Computed values

adsorbate-free Co(0001), surface Co atom (bonded to 9 Co, and to O of the adsorbate; 0.1 Å above the adsorbate-free surface's top heavy atom; one of 3 alike) beside the adsorbed product of the step MoO2Cl2 → MoO2Cl* + Cl*, areal coverage of 1.19 per square nanometer / PBEsol ΔSCF on r2SCAN+rVV10 geometries (remark: its lab check passed, but had no case like this; its calibration, in a metal, may not carry over; the product may have lower forms; about the mean of a spin-split line) / binding energy of the Co 2p3/2 photoemission line (zero at the Fermi level, calibrated using one measured line): 778.17 eV
Mo(110), with half a layer of O in threefold hollows (2×1), Co atom (in C12H10Co2O6; bonded to 4 C and Co, and to 2 Mo of the surface) of reacted dicobalt hexacarbonyl tert-butylacetylene (rearranged), coverage 0.55 per nm² / RPBE ΔSCF on r2SCAN+rVV10 geometries (remark: its lab check passed, but had no case like this; its calibration, in a metal, may not carry over; other products may be lower; less sure for a transition metal in a compound) / binding energy of the Co 2p3/2 photoemission line (zero at the Fermi level, calibrated using one measured line): 779.84 eV